## (1 1 1) LaPtGe2 surface [Cmcm, orthorhombic]
r2SCAN results
WF: 3.97 eV

## SrTiN2 (001)/Ge (100) interface
r2SCAN+rVV10 results
shortest distance across the interface: 1.98 angstrom
interfacial dipole energy: -3.22 eV